Within r2SCAN on r2SCAN+rVV10 geometries, a surface Si atom (bonded to F and 2 Si, and to C of the adsorbate; 1.4 Å below the adsorbate-free surface's top heavy atom; one of 2 alike) beside reacted CO (inserted into a surface Si-Si bond) on Si(100)-(2×1), with one F on each dimer atom (coverage 0.85 per nm²) (remark: other products may be lower) is found to have a ground-state Bader charge of Si of 1.35 e and a Bader atomic charge q(Si) in the core-hole final state, hole charge counted of 0.35 e.
A Si atom (in a molecule with no bond to the surface; bonded to 3 O and C) of intact adsorbed Si(nPr)(OMe)3 on amorphous SiO2 with 4.1 Si-CH3 per nm² (coverage 0.69 per nm²) was studied in r2SCAN on r2SCAN+rVV10 geometries (remark: one small patch, and a learned potential made the glass), where its ground-state Bader charge of Si equals 3.09 e, its Bader atomic charge q(Si) in the core-hole final state, hole charge counted equals 2.92 e and its Bader electrons gained by the adsorbate upon core-hole creation (overestimates the charge transfer) equals 0.04.
Within r2SCAN on r2SCAN+rVV10 geometries, a Si atom (bonded to N and 3 C) of intact adsorbed SiMe3(NMe2) on pristine (001) facet of C54-type TiSi2 (at a coverage of 0.64/nm²) (remark: the thin slab distorts; the surface is metastable, as it has a lower form; a bond of the surface opens; the hole is probably overscreened in this small cell) is found to have a Bader atomic charge q(Si) in the core-hole final state, hole charge counted of 2.00 e and a Bader electrons gained by the adsorbate upon core-hole creation (overestimates the charge transfer) of 0.29.
A surface Si atom (bonded to 3 Co and 3 Si, and to N of the adsorbate; 0.1 Å below the adsorbate-free surface's top heavy atom) beside intact adsorbed NH2 on clean CoSi2(111) surface with Si–Co–Si trilayer termination (at a coverage of 0.91/nm²) was studied in r2SCAN on r2SCAN+rVV10 geometries, where its ground-state Bader charge of Si equals 1.13 e and its Bader atomic charge q(Si) in the core-hole final state, hole charge counted equals 0.27 e.
Substitutional F on the O site in zircon-type hafnium(IV) silicate (charge +1, atom: Si with 3 O at 1.59 Å and 1 F at 1.68 Å, 1.7 Å from the defect) was studied in r2SCAN, where its ground-state Bader charge of Si equals 3.19 e and its Δq_Bader(Si) relative to the pristine bulk equals 0.00 e.
A surface Si atom (bonded to 4 Ni and Si, and to Cl of the adsorbate; 0.1 Å above the adsorbate-free surface's top heavy atom; one of 2 alike) beside reacted Cl2 (split into 2 × Cl (on Si)) on clean (010)-oriented NiSi surface (Pnma convention, b shorter than a and c) (at a coverage of 0.89/nm²) was studied in r2SCAN on r2SCAN+rVV10 geometries (remark: the thin slab distorts; the surface is metastable, as it has a lower form; other products may be lower), where its ground-state Bader charge of Si equals 0.89 e and its Bader atomic charge q(Si) in the core-hole final state, hole charge counted equals 0.11 e.
Within r2SCAN on r2SCAN+rVV10 geometries, a surface Si atom (bonded to 3 N, and to C of the adsorbate; 0.2 Å below the adsorbate-free surface's top heavy atom; Si-N 1.72 to 1.81 Å, Si-adsorbate C 1.86 Å) beside reacted SiMe3(NMe2) (split into C4H11NSi (on N and Si), H (on N) and CH3 (on Si)) on bare β-Si3N4(0001) (coverage 0.67 per nm²) (remark: the surface is metastable, as it has a lower form; other products may be lower) is found to have a ground-state Bader charge of Si of 2.98 e and a Bader atomic charge q(Si) in the core-hole final state, hole charge counted of 2.58 e.
Si on W's site in W [Im-3m] was studied in r2SCAN, where its q_Bader(Si) equals -0.40 e, its μ(Si) equals 0.0 μ_B, its relaxation volume equals -3.3 Å3 and its shortest silicon-tungsten distance equals 2.75 Å.
A Si atom (bonded to C and 3 Cl, and to O of the surface) of intact adsorbed SiMeCl3 on amorphous Al2O3 bearing 7.2 OH groups per square nanometer (at a coverage of 0.90/nm²) was studied in r2SCAN on r2SCAN+rVV10 geometries (remark: one small patch, and a learned potential made the glass; the surface is metastable, as it has a lower form; at best metastable, as a reacted form is lower; a bond of the surface opens), where its ground-state Bader charge of Si equals 2.88 e, its Bader atomic charge q(Si) in the core-hole final state, hole charge counted equals 2.15 e and its Bader electrons gained by the adsorbate upon core-hole creation (overestimates the charge transfer) equals 0.22.
Si diffusing by the vacancy mechanism in tantalum(III) nitride [P-6m2] (substitutional on the Ta site, paired with V_Ta) was studied in r2SCAN (remark: a structure wasn't relaxed in its final electronic state), where its QTAIM charge of Si in the ground-state configuration equals 2.43 e, its μ(Si) in the lowest-energy state equals 0.01 μ_B, its ΔV_rel (ground state) equals -4.8 Å3 and its closest Si-N contact in the lowest-energy structure equals 1.77 Å.
Interstitial F in 4H-SiC [P63mc] (4H polytype, charge +1) was studied in r2SCAN, where its Bader atomic charge at a single Si site (distance to defect centre: 3.2 Å) equals 2.74 e, its Bader atomic charge at a single C site (distance to defect centre: 3.3 Å) equals -2.72 e, its Bader atomic charge at a single C site (distance to defect centre: 3.5 Å) equals -2.73 e and its Bader atomic charge at a single C site (distance to defect centre: 4.1 Å) equals -2.73 e.
Within r2SCAN, Si on Ga's site at the prismatic stacking fault on (11-20) in GaN [P63mc] (with a shift of 1/2[1-101], charge +1) is found to have a Bader charge on Si at the site closest to the fault plane of 3.12 e, a nearest-neighbour distance of Si at the site closest to the fault plane of 1.766 Å, a silicon Bader net charge away from the fault (bulk-like site) of 3.14 e and a nearest-neighbor distance of Si far from the fault of 1.78 Å.
interstitial Si in amorphous Ti35Al15N50 (geometry-optimized from the largest cavities, site average) was studied in r2SCAN (remark: a learned potential made the glass), where its Bader partial charge of silicon at rest, not at the saddle point equals 2.39 e, its V_B(Si), relaxed site equals 7.2 Å3, its magnetic moment of Si at rest equals 0.0 μ_B and its nearest-neighbor distance of Si in the relaxed structure equals 1.75 Å.
Within r2SCAN on r2SCAN+rVV10 geometries, a Si atom (bonded to 3 Cl and Si, and to 2 O of the surface) of intact adsorbed Si2Cl6 on monoclinic HfO2(-111) hydroxylated to 2.3 bridged and 2.3 terminal OH groups/nm² (at a coverage of 0.76/nm²) (remark: partly dissociated, with a bond stretched by over 18%; at best metastable, as a reacted form is lower) is found to have a ground-state Bader charge of Si of 2.48 e, a Bader atomic charge q(Si) in the core-hole final state, hole charge counted of 1.68 e and a Bader electrons gained by the adsorbate upon core-hole creation (overestimates the charge transfer) of 0.40.